DFT results

Calculations on HfS₃ (#11) with HSE06@PBE yield a computed band gap Eg of 2.0 eV. Experimentally, it has an optical gap of 2.8 eV (ZrSe3 type, optical absorption).
With DFT-LDA, we obtain for P substituting for Si (site 1 of 2) in SnSiC2 (P3m1) (1 in 8) (remark: doubtful: it includes the strain energy of another functional's geometry) an energy of substitution of 1.9 eV.
With DFT (PBEsol), we obtain for ordered Cd₀.₂Zn₀.₈S (#160) a hole eff. mass (directional harmonic avg.) of 0.518 m0, a shear modulus (VRH average) of 29.14 GPa, an isotropic Young's modulus in the Voigt–Reuss–Hill (VRH) scheme of 77.24 GPa, a single-crystal elastic constant C11 of 113.1 GPa and a single-crystal elastic constant C12 of 55.82 GPa.
Calculations on ordered ZnS₀.₂₅Se₀.₂₅Te₀.₅ (#38) with WC (remark: doubtful: it includes the strain energy of another functional's geometry) yield a formation energy from the elements of -0.5 eV atom⁻¹.